Within DFT (r2SCAN), cubic NpB₁₂ (#225) is found to have a computed band gap including spin-orbit coupling of 0.00 eV.
hexagonal SnAuY (#186) was studied in hybrid DFT (HSE06), where its computed band gap including spin-orbit coupling equals 0.00 eV.
Within DFT (r2SCAN), tetragonal Zn₂Pd₅Ca₂Sb (#127) is found to have a computed band gap including spin-orbit coupling of 0.00 eV.
orthorhombic CdPt₂Sr₂ (#71) was studied in DFT (r2SCAN), where its computed band gap including spin-orbit coupling equals 0.00 eV.